First-principles data

formula; functional; bulk modulus [GPa]; expt.
chalcopyrite zinc tin diphosphide; r²SCAN; 74; bulk modulus 69.4 GPa (chalcopyrite, 298 K)